First-principles data

Formula  Symmetry  Theory  Shear modulus [GPa]  Young modulus [GPa]
LiCr2Re2F15  C2/c  r2SCAN+U  27  61
Li8Zn2Ni6O15  I4/mmm  DFT (r2SCAN)  92.6  230
Sc2SbAs  P6_3/mmc  DFT (r2SCAN)  51  126
Ti4NbN4  I4/m  DFT (r2SCAN)  155.1  389
half-Heusler ScNiSb  F-43m  DFT (r2SCAN)  74  183
CsCu2F6  I4_1/amd  r2SCAN+rVV10  14  40
Na3SrCrW2ReO12  P2/c  r2SCAN+U  108  264
KMnAs  P4/nmm  r2SCAN+rVV10  21  53
CuBSeS  I2_12_12_1  DFT (r2SCAN)  60  151
Ti3Rh2  P4/mmm  DFT (r2SCAN)  37  105
KCo3Ru4O12  P-1  DFT (r2SCAN)  52  137
U4Co4GaAl  Pmmm  DFT (r2SCAN)  33  92